Simulation summary

formula; system; method; remark; q_O from Bader analysis before modification, averaged over surface O that will bond to 1 added H [e]; mean Bader charge of surface O bonded to 1 added H, after modification [e]; ⟨d(O–Mo)⟩ of the intact back bonds before modification for surface O bonded to 1 of the added H atoms [angstrom]; dbb(O–Mo), mean over intact back bonds, after modification, surface O bonded to 1 added H [angstrom]
HBr-treated MoO3(010) (alpha phase, bare before treatment, 3.1 molecules adsorbed per nm²); 1.29 nm² cell; r2SCAN+rVV10; "a rebuilt layer, which a real surface needn't reach; the slab may be too thin"; -1.13; -1.22; 1.939; 1.981